First-principles data

r2SCAN+U+rVV10 run on ilmenite cadmium titanate (space group R-3) finished: modulus of rigidity (G) = 58 GPa, Young modulus = 157 GPa [observed: CdTiO3 (perovskite, Pnma): shear modulus 98 GPa (isotropic aggregate)]
DFT-r2SCAN run on rhombohedral CsMg(BF4)3 (space group R-3) finished: modulus of rigidity (G) = 6 GPa, Young modulus = 15 GPa
DFT-r2SCAN run on tetragonal Sr2RuMoO8 (space group I-4) finished: modulus of rigidity (G) = 31 GPa, Young modulus = 82 GPa
r2SCAN+U run on monoclinic Ca3Mn2Si4O14 (space group C2/c) finished: modulus of rigidity (G) = 39 GPa, Young modulus = 102 GPa